We ran r2SCAN meta-GGA on AgNi6Sb [P-6m2, No. 187] (at the lattice parameters of Ni6InSb) and found that its density of states within about 0.2 eV of the Fermi level is 1.008 states/eV per atom, its spin polarisation near the Fermi level is -57.31 % and its largest spin moment on one atom is 0.463 μB.
We ran r2SCAN meta-GGA on Cd4SSe3 [R3m] (-1% biaxial strain in the (0001) plane) and found that its lowest optical phonon at the zone centre (negative if imaginary) is 27.08 cm⁻¹.
We ran HSE06 hybrid DFT on In2Se [P-3m1, No. 164] (remark: without LO-TO splitting) and found that its highest zone-center phonon is 115 cm⁻¹.
When CdBa2B2O6 [C2/m, No. 12] (+3% strain along [010], no Poisson relaxation) is calculated with evGW0@r²SCAN, the calculated smallest direct gap is 5.513 eV.
When Zn6Ni3Rh2Co [Immm, No. 71] is calculated with MACE-MPA-0 (machine-learned potential), the bulk modulus is 153 GPa.
We ran PET-MAD-S 1.6 (machine-learned potential) on MgCN2 [R-3m] (+3% uniaxial strain along [0001], other dimensions held) and found that its energy relative to the unstrained cell is 10.87 meV/atom and its uniaxial stress, positive in tension is 10.53 GPa.
When Na2KRbSeS [Imm2, No. 44] is calculated with DFT (PBEsol), the lowest optical phonon at the zone centre (negative if imaginary) is 51.68 cm⁻¹, the mean electronic relative permittivity is 3.813 and the long-wavelength refractive index (mean over directions) is 1.953.
When Pb4GeS3Se2 [I4mm, No. 107] (at the lattice parameters of Pb4SnS3Se2) is calculated with DFT (PBEsol), the calculated band gap is 0.39 eV.
When Sr3PN [Cm, No. 8] is calculated with BLYP, the electron effective mass is 0.26 electron masses.
When Pd4Se [P-42_1c, No. 114] ((001) in-plane biaxial strain of -2%) is calculated with DFT (PBEsol), the lowest optical phonon at the zone centre (negative if imaginary) is 70.49 cm⁻¹.
We ran HSE03 on Al2Fe7 [P-3m1, No. 164] and found that its density of states within about 0.2 eV of the Fermi level is 0.365 states/eV per atom, its spin polarisation near the Fermi level is -28.04 % and its largest spin moment on one atom is 3.032 μB.
When wurtzite CdS [P6_3mc, No. 186] (uniaxial strain ∥ [11-20]: +1%) is calculated with HSE06 hybrid DFT, the calculated band gap is 1.97 eV. Measurements on unstrained CdS (P63mc) find a band gap of 2.42 eV (bulk).